According to PET-OMat-S (machine-learned potential), Fe₆CoNi in Amm2 has a shear modulus (Hill average) of 76.70 GPa, a Young's modulus (Hill average) of 198.4 GPa, a Poisson's ratio (Hill average) of 0.293, a longitudinal speed of sound in a polycrystal of 5.668 km/s, a transverse speed of sound in a polycrystal of 3.066 km/s and an elastic Debye temperature of 451.1 K.

According to HSE03, wurtzite tin monocarbide (B4-type starting model) has a calculated smallest direct gap of 1.584 eV.